DFT results

pristine Ru(0001) surface, reaction F* + SiF3* → SiF4 (ligand's removal by a reducing agent's fragment; following SiF4 → SiF3* + F*; the grafted Si is bonded to three Ru of the surface), A = 1.01 nm² per surface cell; RPBE//r²SCAN+rVV10 (remark: not checked against measurements); reaction energy to the separated products: -0.75 eV; energy of reaction to the adsorbed products (desorption not included): 0.28 eV; desorption energy E_des (gaseous product): -1.03 eV
Al(CH3)2Br* dissociation to Al(CH3)2* + Br* on the Al3Sc(111) surface exposing both Al and Sc; rev-vdW-DF2 (remark: this method puts whole depositions too far uphill); reaction energy with each species adsorbed separately: -0.26 eV